[optPBE-vdW] Ga₂NSb (Pmc2₁): density of states within about 0.2 eV of the Fermi energy = 0.232 states/eV per atom
[r2SCAN+rVV10] CsCl-type CoFe: density of states within about 0.2 eV of the Fermi energy = 0.345 states/eV per atom, Fermi-surface average of vF = 6.648 10⁵ m/s, spin polarization near the Fermi level = -25.54 %, largest on-site spin moment = 3.084 μB [lab value: ordered moment 2.9 μB (for Fe, ordered alloy, neutron diffraction and magnetometer)]
[r2SCAN+rVV10] Hf₅Si (R32): density of states within about 0.2 eV of the Fermi energy = 0.580 states/eV per atom
[GAM] La3SeS2 (P-3m1), on the lattice of Y3SeS2: density of states within about 0.2 eV of the Fermi energy = 0.695 states/eV per atom